r2SCAN run on O solute occupying an interstitial site at a Σ75 (3 -4 0)/(2 -11 10) asymmetric boundary in bcc Mo, θ = 52.2°, site ranked 104 of 142 by stability with a machine-learned interatomic potential (1 = most stable), 0.67 solute atoms/nm² (remark: not checked against measurements) finished: segregation energy from its most stable site in bulk Mo (negative if bound) = -0.95 eV